LaYCu2S4 in P-3m1, +1.5% biaxial strain in the (11-20) plane | DFT (PBEsol) | average ε∞: 5.735 | directionally averaged long-wavelength refractive index: 2.395
BaRuAs in P4/nmm, tetragonal, +2% biaxial strain in (001), no Poisson relaxation | DFT (PBEsol) | lowest zone-center optical phonon frequency (negative if imaginary): 63.59 1/cm
Y6WO12 in R-3, rhombohedral, -1.5% biaxial strain parallel to (11-20) | HISS+SOC | calculated E_gap: 5.10 eV
AgY2Sc in P4/mmm, tetragonal | DFT (PBEsol) | average volume per atom: 25.3 Å3/atom
BaGaGe in P-6m2, hexagonal, lattice parameters set to BaAuGe values | DFT (r2SCAN) | electronic density of states near the Fermi level (within about 0.2 eV): 0.493 states/eV per atom | mean Fermi velocity ⟨vF⟩: 5.587 10⁵ m/s | intraband plasma frequency ωp (isotropic average): 4.041 eV | free-carrier plasma energy in the ab plane: 4.666 eV | ωp ∥ c: 2.333 eV | mean ρ0 × λ over crystal directions: 18.97 10⁻¹⁶ Ω m²
Mo3Cu in Pm-3n, cubic | r2SCAN+rVV10 | average volume per atom: 14.6 Å3/atom
Al2S2Se in I4_1md, tetragonal | DFT (r2SCAN) | lowest zone-center optical phonon frequency (negative if imaginary): 65.02 1/cm | lattice thermal conductivity at 300 K, averaged over x, y and z: 5.543 W/m·K | phonon thermal conductivity perpendicular to the c-axis at 300 K: 5.526 W/m·K | κph ∥ c at 300 K: 5.577 W/m·K | κl,avg (300 K, no isotope scattering): 5.630 W/m·K
Hf3Mo2Pd in P4/mmm, tetragonal | revTPSS | electronic density of states near the Fermi level (within about 0.2 eV): 0.955 states/eV per atom
YFeSi in P4/nmm, tetragonal | SevenNet-l3i5 (machine-learned potential) (remark: without LO-TO splitting) | ω_max(Γ): 354 1/cm
SrAg2S2 in P-3m1, trigonal | hybrid DFT (HSE06) | average volume per atom: 22.4 Å3/atom
CuInSnSe4 in I-4 | DFT (r2SCAN) | lowest zone-center optical phonon frequency (negative if imaginary): 62.27 1/cm | κph ∥ c at 300 K: 5.449 W/m·K
TaRuNiCu in I-4m2, tetragonal | DFT (PBEsol) | Debye temperature ΘD from the average sound velocity: 359.2 K